According to HSE06 hybrid DFT, TiNbAl6 (P4/mmm) (remark: doubtful: it includes the strain energy of another functional's geometry) has an energy relative to the composition-weighted average of TiAl₃ and NbAl₃ in their Pm-3m forms of 0.129 meV/atom.